ThMnCoSi2 in I4/mmm, No. 139
functional: r²SCAN
ρ: 7.96 g/cc
cohesive energy per atom: 5.32 eV per atom
DOS at EF: 0.507 per eV per atom

TcSBr in I-4m2, No. 119
functional: r2SCAN+rVV10
ρ: 5.65 g/cc
decomposition energy (negative if stable): 135 meV atom⁻¹
cohesive energy per atom: 4.28 eV per atom

BaSrFe4O8 in P-31m, No. 162
functional: r²SCAN
ρ: 4.65 g/cc
decomposition energy (negative if stable): -38 meV atom⁻¹
cohesive energy per atom: 5.41 eV per atom

BaRuO2N in Imma, No. 74
functional: r²SCAN
ρ: 7.34 g/cc
decomposition energy (negative if stable): 189 meV atom⁻¹
cohesive energy per atom: 5.18 eV per atom
DOS at EF: 0.36 per eV per atom

Ni3S2 in R32, No. 155
functional: r²SCAN
ρ: 6.08 g/cc
decomposition energy (negative if stable): -47 meV atom⁻¹
cohesive energy per atom: 4.41 eV per atom
DOS at EF: 0.40 per eV per atom
experiment: density = 5.867 g/cm³ (rhombohedral, 300 K), cohesive energy = 4.3 eV per atom

Cs2LiScCl6 in Fm-3m, No. 225
functional: r2SCAN+rVV10
ρ: 3.35 g/cc
decomposition energy (negative if stable): -21 meV atom⁻¹
cohesive energy per atom: 3.99 eV per atom

HfNi2CdSb2 in R3m
functional: GGA-PBEsol
ρ: 9.59 g/cc
DOS at EF: 0.21 per eV per atom

Cs3VO4 in I-42m, No. 121
functional: GGA-PBE
ρ: 4.25 g/cc
decomposition energy (negative if stable): 19 meV atom⁻¹
cohesive energy per atom: 4.61 eV per atom